trigonal Li1 Rh1 S1 Se1 [P3m1] was studied in r²SCANh, where its formation energy from the elements equals -1.0 eV atom⁻¹.
tetragonal Ge2 Lu1 Ni2 [I4/mmm] was studied in DFT-r2SCAN, where its formation energy from the elements equals -0.7 eV atom⁻¹.
Within r²SCAN+rVV10, tetragonal Bi2 Cd2 Rb1 [I4/mmm] is found to have a formation energy from the elements of -0.3 eV atom⁻¹.
Within DFT-r2SCAN, triclinic Al3 Co1 Ge2 Ru2 [P$\bar{1}$] is found to have a formation energy from the elements of -0.4 eV atom⁻¹.
Within r²SCAN+rVV10, pyrite-type PdAs$_{2}$ is found to have a formation energy from the elements of -0.4 eV atom⁻¹.
Within DFT-r2SCAN, Li4Si [I4/m] is found to have a formation energy from the elements of -0.2 eV atom⁻¹.
Within DFT-r2SCAN, RuP4 [C2/m] is found to have a formation energy from the elements of -0.5 eV atom⁻¹.
monoclinic As1 Ge1 P1 Zn1 [Cc] was studied in DFT-HSE06, where its formation energy from the elements equals -0.2 eV atom⁻¹.
orthorhombic Bi1 Cs2 H1 [Pnma] was studied in DFT-r2SCAN, where its formation energy from the elements equals -0.4 eV atom⁻¹.
Within DFT-r2SCAN, tetragonal Bi1 O4 V1 [P4/nbm] is found to have a formation energy from the elements of -2.1 eV atom⁻¹.
KF [Cmcm] was studied in DFT-r2SCAN, where its formation energy from the elements equals -2.9 eV atom⁻¹. Experimentally, KF (Fm-3m) has a formation enthalpy of -567.3 kJ/mol (298 K).
Within r²SCAN+rVV10, trigonal B1 Cl2 Hf1 Zr1 [P3m1] is found to have a formation energy from the elements of -1.6 eV atom⁻¹.
NaCuSb2S4 [Pmn21] was studied in r²SCAN+rVV10, where its formation energy from the elements equals -0.5 eV atom⁻¹.
Within DFT-r2SCAN, hexagonal Ge1 Pt1 Sr1 [P$\bar{6}$m2] is found to have a formation energy from the elements of -0.9 eV atom⁻¹.
Within DFT-r2SCAN, tetragonal ordered Ga$_{0.3}$Al$_{0.7}$ [I$\bar{4}$m2] is found to have a formation energy from the elements of 0.0 eV atom⁻¹.
Within r²SCAN+rVV10, rhombohedral Ca1 F6 Pb1 [R$\bar{3}$] is found to have a formation energy from the elements of -2.9 eV atom⁻¹.